A Zr atom (bonded to 4 N, and to 2 O of the surface) of intact adsorbed Zr(NMe2)4 on 0.5 ML O(3-fold hollow)/Mo(110)-(2×1) (adsorbed at an areal density of 0.89/nm²) was studied in r2SCAN ΔSCF on r2SCAN+rVV10 geometries (remark: its lab check passed, but had no case like this; partly dissociated, with a bond stretched by over 18%; its calibration, in a metal, may not carry over; less sure for a transition metal in a compound), where its core-level Zr 3d5/2 binding energy (from the Fermi level, calibrated to one measured line) equals 180.82 eV.
Within HSE06, a nearest-neighbor Sb_Si–Va_Si pair in diamond cubic silicon (Fd-3m) (at the energy minimum of the migration path) (remark: a rival form or path lies close; the same calculation in r2SCAN missed its lab check) is found to have a lowest principal value of the elastic dipole (positive if it expands the crystal) (charge -1, Fermi level at the valence band top) of -22.5 eV, a middle principal value of the elastic dipole (positive if it expands the crystal) (charge -1, Fermi level at the valence band top) of 0.3 eV and a highest principal value of the elastic dipole (positive if it expands the crystal) (charge -1, Fermi level at the valence band top) of 0.3 eV.
Within r²SCAN, the point defect Al_Zr in ZrSi2 (zirconium disilicide) (Cmcm) is found to have a relaxation volume (216-site supercell) of -0.9 Å³, a distance from the defect atom to the nearest Si atom of 2.62 Å, a displacement of the Al defect atom from the center of its site of 0.30 Å and a Bader charge of the Al defect atom of 1.80 e.
Within HISS, F on O's site in amorphous In-Zn oxide (In:Zn = 1:1) (mean over sites) (remark: a learned potential made the glass; not checked against measurements; some sites trap no further electrons; some of its traps are shallow in r2SCAN, and may ionise in a larger cell) is found to have a transition level below conduction band (+1/-1) of -0.87 eV.
Within r2SCAN+rVV10, a surface N atom (bonded to 3 H and Si; donating an H bond to Br, donating an H bond to N; level with the adsorbate-free surface's top heavy atom) beside reacted HBr (split into Br (with no bond to the surface) and H (on N)) on NH2- and NH-covered beta-phase Si3N4(0001) (6.0 and 6.0 per nm², respectively) (adsorbed at an areal density of 0.67/nm²) (remark: other products may be lower) is found to have a shortest bond length N-H of 1.02 Å, a longest bond length N-H of 1.07 Å, a bond length N-Si of 1.82 Å, a hydrogen-bond length from H to its acceptor (donated to N) of 1.80 Å and a hydrogen-bond length from H to its acceptor (donated to Br) of 2.08 Å.
Within r²SCAN, Mg migration by the interstitial mechanism in Si2N2O (Cmc21) (path: the lowest for long-range travel along one line, charge +2) (remark: not checked against measurements) is found to have a migration barrier at a hydrostatic volume change of -1.5% of 0.755 eV, a migration barrier at a hydrostatic volume change of +1.5% of 0.496 eV, a migration barrier at -2% biaxial strain in the (001) plane of 0.898 eV, a migration barrier at +2% biaxial strain in the (001) plane of 0.403 eV, a migration barrier at -1% strain under uniaxial stress along [100] of 0.598 eV and a migration barrier at +1% strain under uniaxial stress along [100] of 0.654 eV.
Within RPBE//rev-vdW-DF2, CH3C/RuSi(110), CsCl-type, Ru/Si-terminated surface (surface cell area 0.97 nm²) (remark: not checked against measurements) is found to have a mean formation energy per adsorbate (1.0 per nm², against CH4(g) and H2(g)) of 2.69 eV, a mean formation energy per adsorbate (2.1 per nm², against CH4(g) and H2(g)) of 2.69 eV, a mean formation energy per adsorbate (3.1 per nm², against CH4(g) and H2(g)) of 2.74 eV, a mean formation energy per adsorbate (6.2 per nm², against CH4(g) and H2(g)) of 2.81 eV, a mean formation energy per adsorbate (7.2 per nm², against CH4(g) and H2(g)) of 2.87 eV and a mean formation energy per adsorbate (8.2 per nm², against CH4(g) and H2(g)) of 3.04 eV.
Within harmonic transition-state theory on optB88-vdW//rev-vdW-DF2, the reaction CH3C(CH2)CH2* → CH3C(CH)CH2* + H* on Al/Rh-terminated RhAl(110) (remark: the same calculation in rev-vdW-DF2 missed its lab check on barriers) is found to have a log10 of the forward rate constant in s⁻¹ (200 °C) of 4.5, a log10 of the forward rate constant in s⁻¹ (300 °C) of 6.0, a log10 of the forward rate constant in s⁻¹ (400 °C) of 7.1 and a log10 of the backward rate constant in s⁻¹ (300 °C, per site at unit coverages) of 8.3.
An O atom (bonded to 1 Ga and 2 Zn; to 1 In, 1 Ga and 2 Zn without the defect; 2.63 Å from the defect) at interstitial H (charge +1; as a hydroxyl; nearest metals Ga at 2.5 Å, In at 2.7 Å, Zn at 2.7 Å, In at 2.9 Å and Ga at 2.9 Å) in amorphous oxide with a metal composition of In:Ga:Zn = 1:2:1 was studied in HSE06 on r2SCAN geometries (remark: such values missed their lab check; a learned potential made the glass; the sign means little, as η is near 1), where its quadrupole coupling C_Q of ¹⁷O equals 2.68 MHz.
the gas-phase reaction e + SnFCl3 → SnCl3 + F⁺ + 2e was studied in ωB97M-V//ωB97X-D3(BJ) (remark: not checked against measurements), where its thermochemical threshold energy at 0 K equals 22.03 eV.
hydrogenation of the surface acac ligand to Hacac* by NH3*, leaving NH2*, on Ru(0001) (Hacac: acetylacetone (enol), acac: acetylacetonate) was studied in harmonic transition-state theory on optB88-vdW//rev-vdW-DF2 (remark: the same calculation in rev-vdW-DF2 missed its lab check on barriers; a lower minimum lies just before the saddle), where its log10 of the forward rate constant in s⁻¹ (200 °C, per site at unit coverages) equals 1.7, its log10 of the forward rate constant in s⁻¹ (300 °C, per site at unit coverages) equals 3.5 and its log10 of the forward rate constant in s⁻¹ (400 °C, per site at unit coverages) equals 4.8.
Within r²SCAN, the Si-for-C substitution in the near-interface region of the SiO2/4H-SiC(11-20) stack (3.7 Å past interface 2 into 4H-SiC, position bonded to 4 silicon atoms) (remark: one site in one model; includes a wider rearrangement of the stack; not converged with the cell's size; the same calculation in HSE06 missed its lab check) is found to have an effective correlation energy U (charge 0) of 2.20 eV.